DFT results

| compound | case | method | remark | result |
|---|---|---|---|---|
| dissociation step *Al(CH<sub>3</sub>)F<sub>2</sub> → *AlF<sub>2</sub> + *CH<sub>3</sub> on the (211) facet of Rh | - | rev-vdW-DF2 | - | Al-C bond length in the transition state (breaking bond) 2.46 angstrom; rigid-slab imaginary frequency at the first-order saddle point, given as a positive number 52 1/cm; net adsorbate charge at the transition state from Bader analysis 0.38 e; ΔE<sub>ZPE</sub>‡ for the forward reaction -0.02 eV |
| pyridine adsorbed on the clean Cu(100) surface | coverage 0.99 per nm², intact | vdW-DF2 | the same calculation in r2SCAN+rVV10 missed its lab check | adsorption energy, negative when adsorption is favourable -0.71 eV |